| Crystal | System | Method | Remark | Result |
|---|---|---|---|---|
| 6-atom Fe cluster on β-Si₃N₄(101̄0) with 4.5 NH₂ and 4.5 NH per nm² | lowest-energy isomer identified, without surface reaction | rev-vdW-DF2 | the same calculation in r2SCAN+rVV10 missed its lab check; may include a change of the surface itself; rests on an intact structure that is metastable against reacting with the surface | Eb/n relative to isolated adatoms (positive = attractive) 2.01 eV; single-atom removal energy, referenced to an isolated adatom on the surface 2.37 eV |
| Sb_3/1T-HfS₂ (monolayer) | lowest-energy isomer identified, without surface reaction | DFT (PBEsol) | the same calculation in r2SCAN+rVV10 missed its lab check | Eb/n relative to isolated adatoms (positive = attractive) 1.43 eV; single-atom removal energy, referenced to an isolated adatom on the surface 2.54 eV; Eb/n relative to isolated gas-phase atoms (positive = bound) 2.44 eV |
| supported Al_2 cluster on bare RuO₂(110) | lowest-energy isomer identified, without surface reaction | r2SCAN+rVV10 | this method missed its lab check; rests on an intact structure that is metastable against reacting with the surface; the slab's magnetism may be an artefact | Eb/n relative to isolated adatoms (positive = attractive) 0.32 eV; single-atom removal energy, referenced to an isolated adatom on the surface 0.64 eV; energy per metal atom referenced to the bulk phase of the metal -1.53 eV; Eb/n relative to isolated gas-phase atoms (positive = bound) 5.27 eV |
| a 5-atom Sb cluster on monolayer 1T-PtSe2 | lowest form found, unreacted with the surface | DFT (PBEsol) | the same calculation in r2SCAN+rVV10 missed its lab check; the intact adatom is only metastable | Eb/n relative to isolated adatoms (positive = attractive) 1.73 eV; single-atom removal energy, referenced to an isolated adatom on the surface 1.44 eV |
| Bi_4 cluster adsorbed on Co(0001) | lowest-energy isomer identified, without surface reaction | r2SCAN+rVV10 | this method missed its lab check; a larger cell may hold a lower, longer shape | Eb/n relative to isolated adatoms (positive = attractive) 0.08 eV; single-atom removal energy, referenced to an isolated adatom on the surface 0.14 eV |
| supported In_6 cluster on bare TaC(100) | lowest-energy isomer identified, without surface reaction | r2SCAN+rVV10 | this method missed its lab check; a larger cell may hold a lower, longer shape | Eb/n relative to isolated adatoms (positive = attractive) 0.34 eV; single-atom removal energy, referenced to an isolated adatom on the surface 0.35 eV; Eb/n relative to isolated gas-phase atoms (positive = bound) 2.81 eV; energy required to break up into separate 4- and 2-atom clusters on the surface 0.03 eV; energy required to break up into separate 3- and 3-atom clusters on the surface 0.29 eV |
| 6-atom Ru cluster on TiN(111) terminated by a complete NH layer at the positions of the next N layer | lowest-energy isomer identified, without surface reaction | DFT (PBEsol) | the same calculation in r2SCAN+rVV10 missed its lab check; the intact adatom is only metastable; rests on an intact structure that is metastable against reacting with the surface; an idealized termination | Eb/n relative to isolated adatoms (positive = attractive) 0.57 eV; single-atom removal energy, referenced to an isolated adatom on the surface 1.61 eV |
| a 2-atom Pd cluster on α-cristobalite SiO2(101) with 4.9 F per nm² | lowest form found, unreacted with the surface | DFT (PBEsol) | the same calculation in r2SCAN+rVV10 missed its lab check; an atom lies within the surface | Eb/n relative to isolated adatoms (positive = attractive) 0.33 eV; single-atom removal energy, referenced to an isolated adatom on the surface 0.67 eV |
| Sb_5 cluster adsorbed on Rh(111) | lowest-energy isomer identified, without surface reaction | DFT (PBEsol) | the same calculation in r2SCAN+rVV10 missed its lab check | Eb/n relative to isolated adatoms (positive = attractive) -0.05 eV; single-atom removal energy, referenced to an isolated adatom on the surface -0.12 eV; Eb/n relative to isolated gas-phase atoms (positive = bound) 4.95 eV; energy required to break up into separate 3- and 2-atom clusters on the surface -0.26 eV |
| Nb_4 on Ru(0001) with 1 ML of H in fcc hollows | lowest-energy isomer identified, without surface reaction | RPBE | the same calculation in r2SCAN+rVV10 missed its lab check; a larger cell may hold a lower, longer shape; rests on an intact structure that is metastable against reacting with the surface | Eb/n relative to isolated adatoms (positive = attractive) 0.22 eV; single-atom removal energy, referenced to an isolated adatom on the surface 0.71 eV; energy per metal atom referenced to the bulk phase of the metal 1.41 eV; Eb/n relative to isolated gas-phase atoms (positive = bound) 4.98 eV; energy required to break up into separate 2- and 2-atom clusters on the surface 1.62 eV |
| Bi_4 adsorbed on the (2×1) O/W(110) surface with 0.50 ML O in triply coordinated sites | lowest-energy isomer identified, without surface reaction | RPBE | the same calculation in r2SCAN+rVV10 missed its lab check; a larger cell may hold a lower, longer shape; a cluster changed between flat and heaped in this method; the flat form isn't level | Eb/n relative to isolated adatoms (positive = attractive) -0.20 eV; single-atom removal energy, referenced to an isolated adatom on the surface -0.63 eV; Eb/n relative to isolated gas-phase atoms (positive = bound) 2.13 eV; energy required to break up into separate 2- and 2-atom clusters on the surface -0.66 eV |
| Ir_3 on hydroxylated monoclinic HfO₂(1̄11) (2.3 terminal, 2.3 bridging OH per nm²) | lowest-energy structure found, surface reactions included | DFT (PBEsol) | the same calculation in r2SCAN+rVV10 missed its lab check; it reacts with the surface, and a lower structure may well be missing | Eb/n relative to isolated adatoms (positive = attractive) 0.87 eV |